{"formula": "CaMnO3", "sg": "Pm-3m", "case": "at 5 GPa", "xc": "r²SCAN", "largest spin moment on one atom [μB]": 2.629, "measured": "CaMnO3 (perovskite, Pnma) at ambient pressure: ordered moment = 2.6 μB (for Mn, neutron diffraction)"}